First-principles data

| crystal | space group | method | average distance between Ag and its 2 nearest neighbours [Å] | average distance between Cu and its 2 nearest neighbours [Å] |
|---|---|---|---|---|
| CuAg3Bi2O6 | Pc, monoclinic | DFT (PBEsol) | 2.188 | 1.807 |